Task: estimate the SOGGA11-X result for wurtzite AlP (P63mc).
Answer: theoretical band gap 4.42 eV
Experiment gives AlP (F-43m) a band gap of 2.52 eV.